Task: estimate the r2SCAN+rVV10 result for wurtzite-type AlN with calcium substituted on 8.33% and titanium on 8.33% of the cation sites (0 GPa, Al40Ca4Ti4N48 quasirandom supercell, single configuration).
Answer: static k value perpendicular to the c-axis at fixed strain 9.00 and clamped static relative permittivity along the c axis 11.31